Simulation summary

compound; symmetry; system; functional; result
ZrTe2; P-3m1; sheet, 1 layer; r2SCAN; calculated energy gap 0.00 eV
NbTaS₂Se₂; Cm, monoclinic; freestanding sheet, 1-layer slab; PBEsol; average DOS within approximately ±0.2 eV of the Fermi level 0.712 states/eV per atom